DFT results

1. Ca₃CdNb₂O₉ (P3̄m1): HSE06+BSE binding energy of the lowest zero-momentum exciton 0.703 eV, refractive index at 589 nm including excitonic effects 2.103
2. ZnCuHf2O6 (R3): DFT (r2SCAN) mass density 8.472 g/cm³, lattice parameter along the a axis 5.319 angstrom
3. WRu₄NiAl₂ (R3̄m), (101̄0)-plane biaxial strain: +1.2%: DFT (r2SCAN) lattice parameter along the a axis 4.235 angstrom, length of lattice vector c 20.87 angstrom, mass density 10.66 g/cm³, average nearest-neighbor distance 2.572 angstrom, d_min(Ru–first shell) 2.556 angstrom, first-shell Ru bond distance (max.) 3.016 angstrom
4. Mg₂SnS₄ (I4̄2m), (100)-plane biaxial strain: +1.2%: DFT (r2SCAN) average volume per atom 25.6 Å³ per atom
5. C18H10F3NO6S4 (P-1), at 1 GPa: rVV10 (remark: doubtful) m_h* (harmonic average over directions) 6.512 m_e
6. Sr₃Zn₂Sn₂ (Immm): PET-MAD-S 1.6 (machine-learned potential) average volume per atom 30.8 Å³ per atom
7. NiPtAgCuGa₄ (Pmm2): SOGGA N(E) within ~0.2 eV of E_F 0.339 states/eV per atom
8. Ga₂AlAs₃ (Cmc2₁), Cmc21 ordering, 44% unlike pairs: hybrid DFT (HSE06) calculated bandgap 1.74 eV
9. SnMoSe₄ (Cm), at a pressure of 4 GPa: r²SCAN+rVV10 power reflection coefficient at 589 nm 47.21 %, index of refraction at 589 nm 2.848, 589 nm extinction coefficient 2.603, index of refraction at 193 nm 1.560, 193 nm extinction coefficient 2.629
10. Cd₂GeSiAs₄ (I4̄2m), lattice fixed to that of Cd₂SnSiAs₄: hybrid DFT (HSE06) calculated bandgap 0.00 eV
11. Li2NiO2 (P-3m1), spins up-up-down: DFT (r2SCAN) max. atomic spin moment m_s 1.615 μB, ΔE with respect to the FM-start solution 22.01 meV per Ni atom
12. Au₃Ni₄Si (P4/mmm), at a pressure of 9 GPa: DFT (r2SCAN) lattice parameter along the a axis 2.770 angstrom, length of lattice vector c 13.13 angstrom, mass density 14.07 g/cm³, average nearest-neighbor distance 2.505 angstrom, Ni-site bond distance averaged over the first neighbor shell 2.627 angstrom